compound & functional & remark & n-type SBH [eV] & p-type SBH [eV] \\
\hline
cubic Pd₁₃Te₃(100) on tetragonal NaMgAs(001) & r²SCAN+rVV10 with HSE06 band edges & this method failed a lab check: a barrier's change between two metals on one substrate & 0.81 & 0.95 \\
CdZnTe₂(001) covered by Sc₅Sn₃ & r²SCAN with HSE06 band edges & this method failed its lab check & 0.39 & 1.09 \\
BeTe(001) covered by Au₂Ga & r²SCAN with HSE06 band edges & this method failed its lab check & 1.69 & 0.72 \\
Si(001) covered by Zr₅Si₃, with Be segregation & r²SCAN with HSE06 band edges & this method failed its lab check & 0.35 & 0.77 \\